DFT results

| crystal | space group | case | theory | remark | result |
|---|---|---|---|---|---|
| underdense amorphous InGaZnO4 of density 4.75 g/cm³ | - | In atom (neighbours O at 2.05, 2.06, 2.19, 2.25 and 2.31 Å; nearest metal In at 3.20 Å; 2.76 Å from the defect) at interstitial H (charge +1; as a hydroxyl; nearest metals In at 2.8 Å, In at 2.8 Å, Ga at 2.8 Å, In at 2.9 Å and Ga at 2.9 Å) | r2SCAN ΔSCF | not checked against measurements; a learned potential made the glass; without the cell's charged background, about 0.2 eV higher per unit of positive charge | In 3d XPS binding energy shift vs. the mean over In atoms in the defect-free film 0.60 eV |
| otherwise H-covered Si(001)-2×1, with one Sn atom just under the site | - | reaction Cl* + H* → HCl(g) (recombinative desorption) at neighbouring atoms of two dimers in one row (Si-Cl and Si-H), 2.36 nm² cell | r2SCAN+rVV10 | - | d(Cl–H) at the TS (bond formed) 1.37 angstrom; TS bond length of the Si–H bond that is cleaved 2.16 angstrom; TS bond length of the Si–Cl bond that is cleaved 3.40 angstrom; minimum possible magnitude of the imaginary frequency at the saddle point 150 1/cm |
| a-In–Ga–Zn–O with cation ratio In:Ga:Zn = 2:1:1 | - | In atom (with a share of the trapped electrons; neighbours O at 2.11, 2.18, 2.26 and 2.40 Å; nearest metal In at 3.18 Å; 1.63 Å from the defect) at an O vacancy (charge 0; the missing O was bonded to 2 In and 1 Ga; nearest metals In at 1.6 Å, In at 1.8 Å, In at 2.7 Å, Ga at 2.8 Å and Ga at 3.4 Å) | r2SCAN | not checked against measurements; a learned potential made the glass; with the core hole its sign may differ | initial-state contribution to the In 1s binding energy shift from the average over In atoms in the defect-free film 0.34 eV; In 1s binding energy shift in the initial-state approximation, relative to the same atom without the defect 0.48 eV |
| clean Ru(0001) | - | Si atom (in C2H6NSi; bonded to N, and to 3 Ru of the surface) of reacted SiH3(NMe2) (split into C2H6NSi (on Ru) and 3 × H (on Ru)), coverage 0.99 per nm² | PBEsol ΔSCF on r2SCAN+rVV10 geometries | not checked against measurements; other products may be lower | core-level Si 2p3/2 binding-energy shift (relative to Si bonded to 3 H and N in gaseous SiH3(NMe2), after adding the adsorbate-free surface's work function) -1.86 eV |
| amorphous In-Ga-Zn oxide (In:Ga:Zn = 1:1:2) | - | Zn atom (bonded to 4 O at 1.95 to 2.05 Å) (the lower in coupling of 2 such), defect-free, quenched sample 1 | r2SCAN with semicore states | such values missed their lab check; a learned potential made the glass | ⁶⁷Zn quadrupole coupling constant (C_Q) -17.8 MHz |
| gaseous Ni(EtCp)H | - | name: (ethylcyclopentadienyl)hydridonickel | B2GP-PLYP-D3(BJ)//ωB97X-D3(BJ) | the singlet is spin-contaminated, so the true gap is probably about twice this | E(singlet) − E(triplet) 0.42 eV |
| previously adsorbate-free (100) face of MgO loaded with 0.7 HF per square nanometer | - | 1.41 nm² cell | r2SCAN+rVV10 | - | number of cleaved back bonds in the supercell 0.0 |
| oxygen vacancy in amorphous In–Ga–O (In:Ga = 2:1) | - | 180-atom sample no. 4 | r2SCAN + transition-state theory | a learned potential made the glass; not checked against measurements | log₁₀ D_q (cm² s⁻¹), q = +2, at 100 °C -20.8; log₁₀ D_q (cm² s⁻¹), q = +2, at 200 °C -16.7; log₁₀ D_q (cm² s⁻¹), q = +2, at 300 °C -13.9; log₁₀ D_q (cm² s⁻¹), q = +2, at 400 °C -12.0 |
| Al3Lu | Pm-3m | interstitial Cl | PBEsol + defect scattering theory | not checked against measurements; a host atom left its site as it relaxed | residual resistivity per atomic percent in the dilute limit 31.2 μΩ cm per at.% |
| antipolar orthorhombic Pbca ZrO2 with a strontium cation fraction of 3.12% and a compensating oxygen-vacancy concentration of 1.56% of O sites | - | clamped to the polar phase's (001) plane at -3% biaxial strain, in its own lowest orientation, one quasi-random Zr31SrO63 cell | r2SCAN+rVV10 | - | effective coordination number of Sr 6.2; average bond length l_av of Sr 2.448 angstrom; effective coordination number of Zr 6.7; average bond length l_av of Zr 2.139 angstrom; effective coordination number of O 3.4; average bond length l_av of O 2.138 angstrom |
| aqueous ligand exchange [AlF(H2O)5]²⁺ + F⁻ → [AlF2(H2O)4]⁺ + H2O | - | - | r2SCAN-D4/SMD//B3LYP-D4 with 12 explicit outer waters | the same calculation in ωB97M-V/SMD missed its lab check; the method's mean absolute error on like measurements is 1.9 log units | log10 of the stability constant at 25 °C 4.6 |
| clean Ir(111) | - | O atom (bonded to Ru, and to Ir of the surface; one of 3 alike) of intact adsorbed RuO4, coverage 0.98 per nm² | RPBE ΔSCF on r2SCAN+rVV10 geometries | not checked against measurements; at best metastable, as a reacted form is lower | ΔE_B(O 1s) relative to Ru-bonded O in RuO4 gas with the surface's pre-adsorption work function added -4.60 eV |
| B2 YAg | - | r2SCAN structure | HSE06 | - | ballistic-limit conductance per cross-sectional area, current crossing the (001) plane 0.540 ×10¹⁵ S/m²; ballistic-limit conductance per cross-sectional area, current crossing the (110) plane 0.600 ×10¹⁵ S/m²; ballistic-limit conductance per cross-sectional area, current crossing the (111) plane 0.617 ×10¹⁵ S/m² |
| amorphous-phase In2O3 | - | O atom (bonded to 4 In; 2.92 Å from the defect) at an O vacancy (charge +2; the missing O was bonded to 4 In; nearest metals In at 2.3 Å, In at 2.5 Å, In at 2.5 Å, In at 2.6 Å and In at 3.1 Å) | LAK on r2SCAN geometries | such values missed their lab check; a learned potential made the glass | ¹⁷O quadrupole coupling constant (C_Q) -2.54 MHz |
| gaseous 1-ethylcyclopentadiene (EtCpH) | - | C atom (bonded to H and 2 C; C-C 1.35 to 1.46 Å; the higher in binding energy of 2 such), isolated molecule | r2SCAN on r2SCAN+rVV10 geometries | - | net Bader charge of the carbon atom in the ground state -0.09 e; QTAIM charge of C in the presence of the core hole, including the hole's charge -1.21 e |
| Ge(100)-(2×1), with one H on each dimer atom | - | band of the bend of GeH bonded to three Ge (16 modes per cell), 1.3 nm² cell | PBEsol | not checked against measurements | out-of-plane IR intensity per cell 1.7 km/mol |
| the gas-phase ion-pair formation e⁻ + SiH2(NEt2)2 → SiH(NEt2)2⁺ + H⁻ + e⁻ | - | - | B2GP-PLYP-D3(BJ)//ωB97X-D3(BJ) | not checked against measurements | thermochemical onset at 0 K 8.44 eV |
| He + Kr system (two neutral atoms in free space) | - | lowest electronic state found, positive if the Kr end is positive | scalar-relativistic r2SCAN | - | dipole moment μ at an interatomic distance of 1.3 Å -1.59 D; dipole moment μ at an interatomic distance of 1.4 Å -1.27 D; dipole moment μ at an interatomic distance of 1.5 Å -1.02 D; dipole moment μ at an interatomic distance of 1.6 Å -0.83 D; dipole moment μ at an interatomic distance of 1.8 Å -0.56 D; dipole moment μ at an interatomic distance of 2 Å -0.38 D |
| rutile TiO2 | P42/mnm | vacancy of O, charge +1, spin 1/2, about Cs symmetry, nucleus: Ti with 6 O at 1.99 to 2.05 Å, with the most spin | r2SCAN on HSE06 geometries | hardly checked against measurements for such a metal; the defect's images may have set the spin's place; its structure isn't quite that of the measured centre; the orbital term is left out, and may be large; in a test radical the isotropic part was over 25% off the all-electron value | titanium-47 axial hyperfine parameter b, defined by A∥ = a + 2b 8.48 MHz |
| *CH3C(CH2)NCH → *CH2C(CH2)NCH + *H on CoSi2(111) (Si-terminated) | - | - | r2SCAN+rVV10//rev-vdW-DF2 | not checked against measurements | ΔE_rxn (species adsorbed separately) -0.06 eV |
| 2H-MoS2 (P63/mmc) with Ta on 4.17% of the Mo sites (7.7×10²⁰ cm⁻³) | - | bulk layered crystal, periodic array of neutral dopants, at the undoped r2SCAN+rVV10 lattice, no spin-orbit coupling | HSE06 on r2SCAN+rVV10 geometries | not checked against measurements | hole–dopant coupling strength (RMS matrix element × cell volume, Δk = 0.66 Å⁻¹, 0.62 eV from the VBM) 110 eV Å³ |
| aqueous oxidation of the Si-Si bond of SiH(OSiH3)2-SiH3 (a cluster model of silicon's native oxide) by H2O2 | - | 3 further explicit waters, etchant at 1 mol/L, multistep oxidation | PBE0-D3(BJ)/SMD//B3LYP-D4 | this method missed its lab check | effective activation Gibbs energy at 25 °C (maximum rise above the lowest preceding minimum, reactants included) 91.8 kJ mol⁻¹; base-10 logarithm of the per-bond Eyring rate in s⁻¹ at 25 °C and an etchant concentration of 1 mol L⁻¹ -3.3 |
| Al | Fm-3m, no. 225 | freestanding 0.69-nm-thick (111)-oriented thin film, 3 atomic layers, with 7.3 N atoms/nm² adsorbed in an ordered layer on the top face | r2SCAN | - | relaxed interlayer distance between layers 1 and 2 from the top 2.519 angstrom; relaxed interlayer distance between layers 2 and 3 from the top 2.367 angstrom |
| SiOCH, modeled as methylated amorphous SiO2 with 2.8 Si-CH3 and 1.4 OH per nm² | - | tricarbonyl(trimethylenemethane)ruthenium adsorbed on a full inhibitor layer of butyltrihydroxysilane (bound by Si(nBu)(OH)3 → SiC4H11O3* + H*; 2.8 per nm²), less one molecule per cell,, 1.45 nm² cell, gas at 10 Pa | transition-state theory on rev-vdW-DF2//r2SCAN+rVV10 | not checked against measurements; one patch of a glass that a learned potential made; the slab may have a lower form; with estimated vibrations | log10(equilibrium coverage) of the molecularly adsorbed species at 250 °C, as a fraction of sites and with reactions neglected -8.0 |